Co2GaZr in Fm-3m, cubic (using the ZrPd2Ga cell parameters) was studied in LDA, where its magnetization M equals 0.25 μ_B/atom.
Co2Ga2IrMn2Pd in Fmm2, orthorhombic was studied in PBEsol, where its magnetization M equals 1.14 μ_B/atom.
Within PBEsol, O2RbSm in R-3m, rhombohedral is found to have a magnetization M of 1.25 μ_B/atom.
Within LDA, BFeY in P4/nmm, tetragonal (biaxially strained by +1% in the (001) plane) is found to have a magnetization M of 0.00 μ_B/atom.
Within TASK, chromium monocarbide (CrC) in I41/amd, tetragonal (remark: doubtful: the cell's symmetry or starting geometry may have kept it from a lower structure) is found to have a magnetization M of 0.83 μ_B/atom.
Co4FeMn2Ni5 in Pmm2, orthorhombic was studied in PBEsol, where its magnetization M equals 1.25 μ_B/atom.
MoSnTe4 in Cmc21, orthorhombic (using the ZrSnTe4 cell parameters) was studied in mBEEF, where its magnetization M equals 0.22 μ_B/atom.
Within BEEF-vdW, Co5Fe2Ni3 in P3m1, trigonal is found to have a magnetization M of 1.50 μ_B/atom.
Within PBEsol, Fe2Ni9Pb in P4/mmm, tetragonal is found to have a magnetization M of 0.84 μ_B/atom.
Within WC, MnPt6In in P4/mmm is found to have a magnetization M of 0.51 μ_B/atom.
PtSe6SnV in Cm, monoclinic (ferromagnetic (001) planes stacked antiferromagnetically) was studied in HSE06+D3(BJ), where its magnetization M equals 0.00 μ_B/atom.
Br6MnSr2 in R-3, rhombohedral was studied in r2SCAN+rVV10, where its magnetization M equals 0.56 μ_B/atom.
CmO2 in Fm-3m was studied in PBEsol+SOC, where its magnetization M equals 1.86 μ_B/atom.
Within WC, Al5CoMn4 in P4/mmm, tetragonal (biaxially strained by -0.5% in the (001) plane) is found to have a magnetization M of 0.94 μ_B/atom.
Ti2MnPt2CoAl2 in P-4m2 was studied in HSE06, where its magnetization M equals 0.25 μ_B/atom.
MnMo7 in P4/mmm, tetragonal (+1.6% equibiaxial strain in (100), other strain components zero) was studied in v2-sregTM (remark: doubtful: the run may have ended in a false, metastable or unconverged electronic or spin state), where its magnetization M equals 0.25 μ_B/atom.
MnNi5Ga4 in P4/mmm was studied in LAK, where its magnetization M equals 0.52 μ_B/atom.
Sr2Fe2O5 in Pbcm was studied in r2SCAN, where its magnetization M equals 1.05 μ_B/atom.
NbCo4Mo5 in P4/mmm (on the lattice of NbW4Mo5) was studied in PBEsol, where its magnetization M equals 0.84 μ_B/atom.
Co2FeTi2 in Immm, orthorhombic was studied in vdW-DF2, where its magnetization M equals 0.20 μ_B/atom.
Ag6Co3Cu6Ru in Pm, monoclinic (+1% axial strain in the [100] direction) was studied in PBEsol, where its magnetization M equals 0.33 μ_B/atom.
Fe7Ge in Fm-3m was studied in WC, where its magnetization M equals 2.08 μ_B/atom.
Within PBEsol, Au3Co3In2 in Pm, monoclinic is found to have a magnetization M of 0.00 μ_B/atom.
Within PBEsol, CeCuPb in P63/mmc, hexagonal is found to have a magnetization M of 0.31 μ_B/atom.
Within PBEsol, NiLi2Mn2O6 in R3 is found to have a magnetization M of 0.18 μ_B/atom.
ClFeO3Sr2 in P4/nmm, tetragonal was studied in r2SCAN+D3(BJ), where its magnetization M equals 0.70 μ_B/atom.
FeNi5 in P4/mmm, tetragonal (biaxially strained by +2% in the (001) plane) was studied in r2SCAN, where its magnetization M equals 1.06 μ_B/atom.
S3V in P-1, triclinic (under +4.5% shear between [100] and [010]) was studied in HSE06+D3(BJ), where its magnetization M equals 0.00 μ_B/atom.
TaTi2 in Fd-3m was studied in WC, where its magnetization M equals 0.52 μ_B/atom.
Within PBEsol+SOC, Mn2Co3Si in P63/mmc is found to have a magnetization M of 1.73 μ_B/atom.
Within OFR2, AgCo2Cu4Pt in Pmm2, orthorhombic is found to have a magnetization M of 0.48 μ_B/atom.
Within MS-PBEl, Ni9InSn2 in P4/mmm is found to have a magnetization M of 0.12 μ_B/atom.